First-principles data

At the HISS level, the O interstitial at SiO₂/polar Al₀.₂₅Ga₀.₇₅N interfaces (0.4 Å into the amorphous SiO2 from interface 2, the N face, (000-1), of Al0.25Ga0.75N against SiO2, bonded to 1 N + 1 Si at charge +1, bonded to 1 Al + 1 Ga + 1 Si at charge -2) (remark: one site in one model; includes a wider rearrangement of the stack; the same calculation in HSE06 missed its lab check) shows a thermodynamic charge transition level ε(+1/0) referenced to the Al₀.₂₅Ga₀.₇₅N valence band maximum of 0.99 eV.
According to TASK, a •N≡Al3 dangling bond with an added F, near the interface of Al₂O₃ on Al₀.₂₅Ga₀.₇₅N(0001) (d = 1.3 Å into Al₀.₂₅Ga₀.₇₅N, interface 2: N-polar Al₀.₂₅Ga₀.₇₅N(000-1)/Al₂O₃) (remark: one site in one model; a lower structure may be missing; the passivant doesn't stay bonded at the defect; the defect moves or rebonds away from this site; the same calculation in HSE06 missed its lab check) has a thermodynamic charge transition level ε(0/-1) referenced to the Al₀.₂₅Ga₀.₇₅N valence band maximum of 0.66 eV and a thermodynamic charge transition level ε(-1/-2) referenced to the Al₀.₂₅Ga₀.₇₅N valence band maximum of 1.42 eV.